Compound	Space group	Functional	Remark	Formation energy [eV per atom]	experimental value
ZnLaScCd	F-43m	DFT-PBEsol	-	-0.24	-
Nb5Mo	No. 123	RPA@r2SCAN	-	-0.03	-
Na2YAgI2Br4	No. 1	MACE-MPA-0 (machine-learned potential)	-	-1.50	-
K4H2SeSI2	No. 6	r2SCAN+D3(BJ)-ATM	-	-1.30	-
YOsGe3	No. 107	OFR2	-	-0.43	-
HfZrIn	No. 129	BEEF-vdW	-	-0.06	-
Y3Zr3Sb2As4	P-1	DFT-r2SCAN	-	-1.37	-
BaB2HfO6	No. 148	MACE-MPA-0+D3(BJ) (machine-learned potential)	-	-3.20	-
ordered Al0.5Ga0.5As0.5Sb0.5	No. 160	DFT-HSE06	doubtful: it includes the strain energy of another functional's geometry	-0.35	-
Ti4CoCuAl4	Amm2	DFT-r2SCAN	-	-0.39	-
KAgZn3S3O	No. 8	SevenNet-0 (machine-learned potential)	-	-0.81	-
Sr2GeSe4	No. 11	PET-OMAD-S (machine-learned potential)	-	-1.28	-
Fe2Ni3Ag	P4/mmm	DFT (LDA)	-	0.08	-
SrMg2P2O8	No. 148	r2SCAN+D3(BJ)	-	-2.98	-
Zr2NS	P63/mmc	DFT-HSE06	doubtful: it includes the strain energy of another functional's geometry	-1.76	-
LaNi2Al3	P6/mmm	DFT-PBEsol	-	-0.59	-
post-aragonite SrCO3	-	SevenNet-0 (machine-learned potential)	-	-2.24	SrCO3 (strontianite, Pnma): formation enthalpy -1218 kJ/mol (298 K)
Sc2Te	No. 139	DFT (LDA)	-	-0.90	-
Pb3CdS2Se2	No. 160	DFT (LDA)	doubtful: it includes the strain energy of another functional's geometry	-0.53	-
NbW3VC5	P3m1	DFT-r2SCAN	-	-0.22	-
K2HSBr	No. 11	vdW-DF3-opt1	-	-1.34	-
MgTiCu2	No. 123	PET-OMat-S (machine-learned potential)	-	-0.09	-
Pt4SO3	I-42m	AM05	doubtful: it includes the strain energy of another functional's geometry	-0.29	-
SrBa2Br5Cl	Cm	DFT-r2SCAN	-	-2.66	-
CuZnInSe3	Cm	DFT-HSE06	-	-0.68	-
ordered Mg0.4Cd0.6Se0.2S0.8	No. 8	DFT-r2SCAN	-	-1.13	-
Ta2CSn	No. 166	r2SCAN+SOC	-	-0.36	-
ordered TaAs0.5P0.5	No. 44	DFT-HSE06	-	-0.91	-
Cu2CdSiSeTe3	No. 8	DFT-r2SCAN	-	-0.28	-
LaCuTe	No. 129	r2SCAN+SOC	doubtful: it includes the strain energy of another functional's geometry	-0.83	-
half-Heusler CuMgSb	F-43m	LAK	doubtful: it includes the strain energy of another functional's geometry	-0.25	-
NbWSe2Te2	P-6m2	vdW-DF-cx	doubtful: it includes the strain energy of another functional's geometry	-0.43	-